Formula	Space group	Theory	Remark	Bandgap calculated with spin–orbit coupling (SOC) [eV]
CaAu2Zn2	I4/mmm, no. 139	r²SCAN	-	0.00
La2TiPt4Ge3	P-4m2, no. 115	r²SCAN	-	0.00
BaSrPt2Ga4	Amm2, no. 38	r²SCAN	-	0.00
TmAgSn	P-62m	r²SCAN	4f levels left out	0.00
Hf2MnFe3	P6_3/mmc, no. 194	r²SCAN	-	0.00
Zr2PTe2	R-3m	r²SCAN+rVV10	-	0.00
ScSn	I4_1/amd, no. 141	r²SCAN	-	0.00
AgAm2Cl8	C2/m, no. 12	r²SCAN+rVV10	-	0.00
Cs3Cd2PuCl9	P-3m1, no. 164	r²SCAN+rVV10	-	0.00
LaNi2Sn	Pnma, no. 62	r²SCAN	-	0.00
NiPt2Se4	Fd-3m, no. 227	HSE	-	0.00
MgAuBi	F-43m, no. 216	HSE	-	0.00